First-principles data

| Crystal | Symmetry | Case | Method | Remark | Cleavage energy [J/m²] |
|---|---|---|---|---|---|
| TiSnS2Se2 | P2/m | nanosheet, number of layers: 1 | LDA | - | 0.32 |
| BiSbTe3 | P2/m | sheet, 1 layer | PET-OMat-S+D3(BJ) (machine-learned potential) | - | 0.39 |
| graphite (carbon) | P63/mmc | nanosheet, 4-layer | LDA | - | 0.15 |
| CdI2-type magnesium diiodide | - | nanosheet, number of layers: 1 | LDA | - | 0.14 |
| 1T-TiSe2 | P-3m1 | sheet, 1 layer | LDA | - | 0.30 |
| 2H-molybdenum(IV) telluride | P63/mmc | nanosheet, 4-layer | rev-vdW-DF2 | - | 0.35 |
| LiSbO2 | P4mm | nanosheet, 2-layer | rev-vdW-DF2 | - | 0.22 |
| ZrSn2S6 | C2/m | nanosheet, number of layers: 1 | LDA | - | 0.24 |
| ZrSeTe | P-3m1 | nanosheet, 3-layer | LDA | - | 0.25 |
| monoclinic indium(II) selenide | - | nanosheet, number of layers: 1 | SevenNet-l3i5+D3(BJ) (machine-learned potential) | - | 0.43 |
| cadmium dichloride (CdCl2) | R-3m | nanosheet, 3-layer | rev-vdW-DF2 | - | 0.20 |
| BiSbSe3 | R3m | nanosheet, number of layers: 1 | r2SCAN | doubtful: it includes the strain energy of another functional's geometry | 0.01 |